Simulation summary

r2SCAN run on Pt3CuAl2 in No. 156, +3.6% biaxial strain in the (0001) plane finished: unit-cell edge length a = 2.935 Å, unit cell dimension c = 12.30 Å, density = 12.72 g/cm³, average nearest-neighbor distance ⟨dNN⟩ = 2.541 Å, minimum first-shell coordination distance d_min of Cu = 2.597 Å, longest center-to-vertex distance in the Cu coordination polyhedron = 2.935 Å
r2SCAN run on ordered W0.8Mo0.2C in No. 38 finished: unit-cell edge length a = 2.833 Å, unit-cell parameter b = 14.56 Å, unit cell dimension c = 5.043 Å, density = 14.23 g/cm³, average nearest-neighbor distance ⟨dNN⟩ = 2.196 Å
r2SCAN run on Mg2ScSn in No. 123, at 2 GPa finished: unit-cell edge length a = 4.315 Å, unit cell dimension c = 4.513 Å, density = 4.194 g/cm³, average nearest-neighbor distance ⟨dNN⟩ = 3.051 Å, minimum first-shell coordination distance d_min of Mg = 3.051 Å, longest center-to-vertex distance in the Mg coordination polyhedron = 3.122 Å
r2SCAN run on TiGaSi in No. 63, at 6 GPa finished: unit-cell edge length a = 3.604 Å, unit-cell parameter b = 13.31 Å, unit cell dimension c = 3.577 Å, density = 5.640 g/cm³, average nearest-neighbor distance ⟨dNN⟩ = 2.520 Å, minimum first-shell coordination distance d_min of Ga = 2.540 Å